First-principles data

When a sheet of PH4I [P4/nmm] (3 layers) is calculated with HSE06+D3, the z_max − z_min of the atomic positions is 13.97 angstrom and the average interlayer distance d is 4.591 angstrom.

When the (0 1 0) facet of monoclinic MgCu2SiSSe3 [Cm, no. 8] (11.9 Å film) is calculated with HSE12, the ionization potential is 6.5 eV.

When a 2D form of monoclinic Pb2HgO2Cl2 [C2/m, no. 12] (2 layers) is calculated with rev-vdW-DF2, the EA is 3.6 eV.

When silver on the titanium site (Ag_Ti) (site 5 of 5) in monoclinic ordered Zr0.375Ti0.625Si [Pm, no. 6] (10% Ag) is calculated with DFT-r2SCAN, the lattice parameter along the a axis is 6.742 angstrom, the b-axis length is 3.700 angstrom, the length of lattice vector c is 10.30 angstrom, the avg. dopant–NN distance (7 neighbors) is 2.748 angstrom and the relative change in mean atomic volume is 1.012 %.